Calculated properties

orthorhombic As$_3$BiNi$_4$ in Imm2 | PET-OMat-S (machine-learned potential) (remark: doubtful: it relaxed to a cell whose proportions differ from the given one's by over 8%) | B$_0$ 117 GPa
L12 AgAu$_3$ | DFT (PBE) | B$_0$ 127 GPa
rock-salt TaC in Fm-3m | DFT (PBE) | B$_0$ 325 GPa [measured: bulk modulus 330 GPa (298 K, isothermal)]
monoclinic AsBi$_4$BrSe$_2$Te$_2$ in Cm | PET-OMat-S+D3(BJ) (machine-learned potential) | B$_0$ 30 GPa